tantalum nitride (space group P6̄2m), N-site Be by r²SCAN => Be Bader charge 0.94 e, atomic magnetic moment of beryllium 0 μB, relaxation volume 5.2 Å³, minimum Be-Ta distance 2.19 Å, minimum Be-N distance 2.79 Å